Calculated properties

VHf₂N₃ [#164], -1.2% (112̄0) biaxial strain | DFT-r2SCAN | strain normal to the (11-20) plane 1.494 %
CdSnO3 [R32], +1.6% biaxial strain in the (11-20) plane | DFT-PBEsol | strain normal to the (11-20) plane -1.676 %
Cu₃TeS₃Cl [#160], -0.5% (112̄0) biaxial strain | DFT-PBE | strain normal to the (11-20) plane 0.418 %
HgCd₅S₃Te₃ [#156], +1% (112̄0) biaxial strain | DFT-r2SCAN | strain normal to the (11-20) plane -1.098 %
GeSi4C4Sn [P3m1], +1.6% biaxial strain in the (11-20) plane | DFT-PBE | strain normal to the (11-20) plane -0.709 %
Sn4GeSTe4 [R3m], +1% biaxial strain in the (11-20) plane | DFT-PBE | strain normal to the (11-20) plane -0.606 %
CoMnY₂O₆ [#187], +2% (112̄0) biaxial strain | DFT-PBEsol (remark: not the ground state) | strain normal to the (11-20) plane -2.066 %
ZnS [P63mc], +0.8% biaxial strain in the (11-20) plane | DFT-PBEsol | strain normal to the (11-20) plane -0.605 %
GaInO₃ [#161], -1.5% (112̄0) biaxial strain | DFT-PBE | strain normal to the (11-20) plane 1.178 %
Zr10Al6O [P-31m], -2.4% biaxial strain in the (11-20) plane | DFT-PBE | strain normal to the (11-20) plane 1.822 %
Al₂AsSb [#160], +2% (112̄0) biaxial strain | DFT-PBE | strain normal to the (11-20) plane -1.070 %
w-InN, +1% (112̄0) biaxial strain | DFT-PBEsol | strain normal to the (11-20) plane -0.879 %
Zn₃MgO₄ [#156], +2.4% (112̄0) biaxial strain | DFT-PBEsol | strain normal to the (11-20) plane -2.435 %
wurtzite AlN, -4.5% (112̄0) biaxial strain | DFT-PBE | strain normal to the (11-20) plane 3.591 %
GeSiC₂ [#160], -0.5% (112̄0) biaxial strain | DFT-PBEsol | strain normal to the (11-20) plane 0.172 %
CaMg₂PBi [#156], +2.4% (112̄0) biaxial strain | DFT-PBEsol | strain normal to the (11-20) plane -1.615 %
AlCuSSe [#160], -0.75% (112̄0) biaxial strain | DFT-PBE | strain normal to the (11-20) plane 0.424 %
Al₂PBi [#156], +2.4% (112̄0) biaxial strain | DFT-PBEsol | strain normal to the (11-20) plane -1.609 %
SnSi₄Ge₅ [#160], -2% (112̄0) biaxial strain | DFT-PBE | strain normal to the (11-20) plane 1.164 %
wurtzite HgTe, -0.75% (112̄0) biaxial strain | DFT (LDA) | strain normal to the (11-20) plane 0.830 %
GaAu₅ [#155], -1% (112̄0) biaxial strain | DFT-PBEsol | strain normal to the (11-20) plane 1.814 %
MoB₂ [#194], +3% (112̄0) biaxial strain | DFT-PBEsol | strain normal to the (11-20) plane -1.450 %
wurtzite GaN [P63mc], +3.6% biaxial strain in the (11-20) plane | DFT-PBEsol | strain normal to the (11-20) plane -1.876 %
ZrCl₃ [#193], -1% (112̄0) biaxial strain | PBE+D3(BJ) | strain normal to the (11-20) plane 0.478 %